Calculations on an ultrathin sheet of orthorhombic BSe (Fmm2) (4-layer-thick film) with rVV10 (remark: doubtful) yield an average electron effective mass of 0.33 m₀.
With DFT (PBEsol), we obtain for monoclinic MgBe2Te3 (magnesium beryllium telluride) (Cc) an average electron effective mass of 0.36 m₀.
Calculations on rhombohedral ordered GaSe0.5S0.5 (R3m) with DFT (LDA) (remark: doubtful) yield an average electron effective mass of 0.34 m₀.
Calculations on PdSnS (Pca21) with SCAN+rVV10 yield an average electron effective mass of 0.68 m₀.